Mg6IrRh2Cu3 (C2/m), at 6 GPa | PBEsol | density of states within about 0.4 eV of the Fermi energy: 0.322 states/eV per atom
Y₃GeTeSe (C2) | HSE06 | density of states within about 0.4 eV of the Fermi energy: 0.274 states/eV per atom | ΔH_mix relative to Y₃GeTe₂ (Immm) and Y₃GeSe₂ (Immm): 18.71 meV atom⁻¹
VNi₂ (Cmcm) | LDA | density of states within about 0.4 eV of the Fermi energy: 1.010 states/eV per atom | spin polarization around the Fermi energy: -0.42 % | largest on-site spin moment: 0.134 Bohr magnetons
Hf₂FeZn₃ (R3̄m) | PBEsol | density of states within about 0.4 eV of the Fermi energy: 0.882 states/eV per atom | G_Hill: 74.48 GPa | Hill-averaged Young's modulus: 188.1 GPa | elastic stiffness coefficient c11: 218.8 GPa | elastic stiffness coefficient c12: 95.60 GPa | elastic stiffness coefficient c13: 81.36 GPa
TaIrPtAl (R3m), lattice fixed to that of TaIrCoAl | AM05 | density of states within about 0.4 eV of the Fermi energy: 0.806 states/eV per atom
Pt2AlGa (P4/mmm) | rSCAN | density of states within about 0.4 eV of the Fermi energy: 0.379 states/eV per atom
In3NAsSb (Cm) | r2SCAN | density of states within about 0.4 eV of the Fermi energy: 0.161 states/eV per atom
BaRh2GeP (Fmm2) | LDA | density of states within about 0.4 eV of the Fermi energy: 0.488 states/eV per atom
Sc₄PAsBiSb (P2/m) | BEEF-vdW | density of states within about 0.4 eV of the Fermi energy: 0.322 states/eV per atom
Ca₂MgIn₃Zn₄ (C222) | HSE06 | density of states within about 0.4 eV of the Fermi energy: 0.360 states/eV per atom | maximum zone-centre phonon frequency ω_max of the modelled cell: 240.7 cm⁻¹
V₃Al (P4/mmm) | WC | density of states within about 0.4 eV of the Fermi energy: 0.894 states/eV per atom
PrNiO3 (R-3c) | r2SCAN | density of states within about 0.4 eV of the Fermi energy: 0.655 states/eV per atom | spin polarization around the Fermi energy: 99.93 % | largest on-site spin moment: 1.678 Bohr magnetons
Hf₂Ta₃VC₆ (P3m1) | PBEsol | density of states within about 0.4 eV of the Fermi energy: 0.309 states/eV per atom | G_Hill: 216.9 GPa | Hill-averaged Young's modulus: 525.9 GPa | elastic stiffness coefficient c11: 580.9 GPa | elastic stiffness coefficient c12: 142.2 GPa | elastic stiffness coefficient c13: 187.2 GPa
NbW₃ (P4/mmm) | PBEsol | density of states within about 0.4 eV of the Fermi energy: 0.406 states/eV per atom
Ti₄Bi₂SbAs₅ (Pm) | BEEF-vdW | density of states within about 0.4 eV of the Fermi energy: 0.404 states/eV per atom | ΔH_mix relative to Ti₂BiSb₃ (Fmm2) and Ti₂BiAs₃ (Fmm2): 5.371 meV atom⁻¹
Fe₂NiPd (C2/m) | LDA | density of states within about 0.4 eV of the Fermi energy: 0.890 states/eV per atom | spin polarization around the Fermi energy: -35.60 % | largest on-site spin moment: 2.611 Bohr magnetons